Simulation summary

- Hg2ZnTe3 (Cc), (2 2 -1) face: r2SCAN+rVV10 surface energy σ 0.36 J/m²
- Li16MgFe8B7O32 (P1): HSE06 V/N 9.6 Å³/atom
- Ni8GaAs2 (Immm), (001) surface, no spin: PBEsol work function φ 4.87 eV
- Ta32Ge32C (R3), spin polarization neglected: r2SCAN V/N 16.5 Å³/atom
- Ba3La4O9 (R3): HSE06 smallest HSE06 direct gap between the first and second conduction bands near the band edge (up to 5 eV) 1.06 eV
- CuHf4N3 (R-3m): r2SCAN V/N 13.2 Å³/atom
- Sc12Cu5In (Immm): r2SCAN net magnetization 0.00 Bohr magnetons per atom
- FeGa8Si7O28 (P1), (10-1) surface: r2SCAN surface energy σ 0.96 J/m²